First-principles data

Substitutional Sn (Sn(Si)) in diamond cubic silicon was studied in r2SCAN (remark: may be far off, from a poor partition), where its tin Bader net charge at a total defect charge of 0 equals 0.15 e.

Within r²SCAN on r²SCAN+rVV10 geometries, an O atom (bonded to C; one of 3 alike) of intact adsorbed Mo(CO)6 on bare (-111) surface of monoclinic ZrO2 (adsorbed at an areal density of 0.75/nm²) is found to have a ground-state partial charge on O from Bader analysis of -1.16 e, a final-state Bader charge of O, including the core-hole charge of -0.69 e, a Bader electrons gained by the adsorbate upon core-hole creation (overestimates the charge transfer) of 0.14 and a peak-to-peak variation of the initial-state oxygen 1s shift among like atoms of 0.53 eV.

the gas-phase reaction WHCl3 → WCl2 + HCl was studied in PBE0-D3(BJ) (remark: not checked against measurements; a ground state's spin is unsure), where its ΔrH(298 K) equals 271.5 kJ mol⁻¹ and its reaction entropy at 298 K and 1 bar equals 145 J/(mol K).

B replacing Sb (B(Sb)) in zinc-blende gallium antimonide (F-43m) (charge state -2, free-carrier scattering neglected) was studied in r²SCAN + T-matrix and Boltzmann transport (remark: this method missed its lab check on dopants that give free carriers; the defect's scattering is probably a little low), where its kL (300 K, defect conc. 1e17 cm⁻³) equals 36.2 W m⁻¹ K⁻¹, its lattice thermal conductivity (LTC) with 1 × 10^18 defects/cm^3 at room temperature equals 35.9 W m⁻¹ K⁻¹, its phonon contribution to the thermal conductivity at room temperature with 1 × 10¹⁹ defects per cm³ equals 33.5 W m⁻¹ K⁻¹, its κph (T = 300 K, N_def = 1 × 10²⁰ cm⁻³) equals 22.4 W m⁻¹ K⁻¹ and its phononic thermal conductivity at room temperature with 1 × 10²¹ defects per cubic centimetre equals 8.77 W m⁻¹ K⁻¹.

Within ωB97X-D3(BJ), gaseous ZrCl4(SMe2) (name: tetrachloro(dimethyl sulfide)zirconium) is found to have a ZPVE of 2.277 eV.

BaMg4Ge3 (P4/mmm) (r2SCAN structure) was studied in PBEsol, where its ballistic-limit conductance per cross-sectional area, current crossing the (001) plane equals 0.0815 ×10¹⁵ S/m², its ballistic-limit conductance per cross-sectional area, current crossing the (100) plane equals 0.111 ×10¹⁵ S/m², its ballistic-limit conductance per cross-sectional area, current crossing the (110) plane equals 0.121 ×10¹⁵ S/m², its ballistic-limit conductance per cross-sectional area, current crossing the (101) plane equals 0.112 ×10¹⁵ S/m² and its ballistic-limit conductance per cross-sectional area, current crossing the (111) plane equals 0.118 ×10¹⁵ S/m².

Within LAK on r²SCAN geometries, a Ga atom (neighbours O at 1.89, 1.90, 1.96 and 2.30 Å; nearest metal Zn at 2.78 Å; 1.51 Å from the defect) with the most spin in its sphere at an O vacancy (charge +1; the missing O was bonded to 1 Ga and 2 Zn; nearest metals Ga at 1.5 Å, Zn at 2.0 Å, Zn at 2.0 Å, Ga at 2.9 Å and Ga at 3.0 Å) in amorphous InGaZnO4 quenched at 3 K/ps (remark: a learned potential made the glass; this form is never the stable one in HSE06) is found to have an atomic s spin population ρs in the PAW sphere of 0.104 electrons, a p-projected spin density integrated over the atomic PAW sphere of 0.097 electrons and a d contribution to the atomic spin moment inside the PAW sphere of 0.006 electrons.

TiBr4 adsorbed on methylated amorphous SiO2 (a model of SiOCH), with 2.8 Si-CH3 and 1.4 OH per nm² (1.45 nm² cell, gas at 10 Pa) was studied in transition-state theory on optB88-vdW//r²SCAN+rVV10 (remark: not checked against measurements; one patch of a glass that a learned potential made; the slab may have a lower form), where its log10 θ_mol,eq (fractional, non-reactive) at 250 °C equals -8.2.

A free-standing 1.2 nm diameter [110] nanowire of RhAl (Pm-3m) (36 atoms per repeat, as Al18Rh18) was studied in PBEsol + non-self-consistent spin-orbit coupling on rescaled r²SCAN geometries (remark: a slightly lower magnetic state may exist), where its N(EF) equals 0.693 states/(eV atom).

The reaction SiMe3(NMe2) → SiMe3* + NMe2* (dissociative adsorption) on bare (001) surface of monoclinic WO3 (surface supercell of 1.08 nm²) was studied in rev-vdW-DF2//r²SCAN+rVV10 (remark: not checked against measurements; a structure isn't fully relaxed), where its product energy referenced to the separated reactants equals -0.67 eV.

the reaction P2* → 2 P* on Ir(211) was studied in harmonic transition-state theory on rev-vdW-DF2 (remark: this method missed its lab check on barriers; a pose with a barely broken bond is lower), where its log10(k1/s⁻¹), forward step, T = 200 °C equals 12.4, its log10(k1/s⁻¹), forward step, T = 300 °C equals 12.5 and its log10(k1/s⁻¹), forward step, T = 400 °C equals 12.5.

Within rev-vdW-DF2, Rh(CH2CHCH)(CO)2 adsorbed on Rh(111) precovered with 9.9 O per nm² (1.01 nm² cell) (remark: the layer rearranges into a higher form than its reference, and a lower one may exist; the search may have missed a lower arrangement of the layer) is found to have a shortest Rh(adsorbate)–Rh(surface) bond length of 2.59 angstrom, a nearest surface Rh distance from adsorbate C of 1.99 angstrom, a max. Rh-C bond length (adsorbate) of 2.27 angstrom, a longest C-C bond length in the adsorbate of 1.42 angstrom and a max. C-O bond length (adsorbate) of 1.17 angstrom.